First-principles data

Within PBE, Li₂PbMgP₂O₈ (P3̄, #147) (-1.6% uniaxial strain parallel to [112̄0]) (remark: doubtful) is found to have a hole effective mass m_h* harmonically averaged over directions of 4.079 m_e.